[DFT (PBEsol)] SbPS4 (#20), (1 1 0) slab, 10.9 Å film (remark: doubtful: the cells may differ in a second way, such as a distortion that only some of them made, so their differences needn't come from the stated change): surface formation energy = -0.13 J/m^2
[r2SCAN+SOC] BaNiAuP (P4/nmm), (101) surface, 3.7 Å film (remark: doubtful: it includes the strain energy of another functional's geometry): surface formation energy = 0.72 J/m^2
[HSE06 hybrid DFT] InTeS (#14), (0 0 1) slab, 13.2 Å film (remark: doubtful: it includes the strain energy of another functional's geometry): surface formation energy = 0.18 J/m^2
[HSE06 hybrid DFT] Sc5Sb4S (#139), (1 1 0) slab, 11.4 Å film (remark: doubtful: it includes the strain energy of another functional's geometry): surface formation energy = 0.46 J/m^2
[r2SCAN meta-GGA] UPt3 (P63/mmc), (0001) surface, 9.9 Å film (remark: doubtful): surface formation energy = 1.38 J/m^2
[DFT (PBEsol)] YTaN2 (#166), (10-10) slab, 3.7 Å film: surface formation energy = 2.32 J/m^2
[HSE06 hybrid DFT] K2CdGeSe4 (#121), (0 0 1) slab, 16.9 Å film: surface formation energy = 0.69 J/m^2
[DFT (PBEsol)] MoNi5 (#65), (1 0 0) slab, 5.3 Å film: surface formation energy = 2.84 J/m^2
[r2SCAN+SOC] PtPd5 (#12), (0 1 0) slab, 12.4 Å film (remark: doubtful: it includes the strain energy of another functional's geometry): surface formation energy = 1.80 J/m^2
[optB86b-vdW] KLiZnTe2 (C2/m), (100) surface, 18.0 Å film (remark: doubtful: it includes the strain energy of another functional's geometry): surface formation energy = 0.43 J/m^2
[r2SCAN meta-GGA] half-Heusler ScNiSb, (1 1 0) slab, 8.5 Å film: surface formation energy = 1.51 J/m^2
[r2SCAN meta-GGA] Ca6S5 (C2/m), (010) surface, 17.9 Å film: surface formation energy = 0.99 J/m^2
[PET-MAD-S 1.6 (machine-learned potential)] Sc2Ge2Te5 (Cm), (010) surface, 11.7 Å film: surface formation energy = 0.18 J/m^2
[HSEsol] Zr5RuCo4 (#123), (1 0 1) slab, 9.3 Å film (remark: doubtful: it includes the strain energy of another functional's geometry): surface formation energy = 2.60 J/m^2
[DFT (PBEsol)] Mg2ZnS2Se (#36), (1 1 0) slab, 6.0 Å film: surface formation energy = 0.50 J/m^2
[HSE06 hybrid DFT] MgIrZn (#107), (1 1 0) slab, 4.4 Å film (remark: doubtful: it includes the strain energy of another functional's geometry): surface formation energy = 1.47 J/m^2
[MACE-MPA-0 (machine-learned potential)] Ag4Al (#87), (1 1 0) slab, 9.0 Å film: surface formation energy = 0.91 J/m^2
[DFT (PBEsol)] AlBAs2 (#160), (11-20) slab, 5.5 Å film: surface formation energy = 0.69 J/m^2
[BEEF-vdW] Ag3Te2 (#113), (1 0 1) slab, 8.3 Å film (remark: doubtful: it includes the strain energy of another functional's geometry): surface formation energy = 0.20 J/m^2
[r2SCAN+rVV10] Cs2Pt2NiSe4 (#69), (1 1 0) slab, 5.7 Å film: surface formation energy = 0.87 J/m^2
[PET-OMat-S (machine-learned potential)] Sc4SnBiN2 (P-6m2), (11-20) surface, 8.3 Å film: surface formation energy = 1.05 J/m^2
[r2SCAN meta-GGA] La3PAs2 (#71), (0 0 1) slab, 19.3 Å film: surface formation energy = 1.20 J/m^2
[MACE-MPA-0 (machine-learned potential)] Ba6IrPt (#148), (11-20) slab, 11.4 Å film: surface formation energy = 0.31 J/m^2
[r2SCAN meta-GGA] Mg6Pt2Ag (P-3m1), (10-11) surface, 3.6 Å film: surface formation energy = 1.02 J/m^2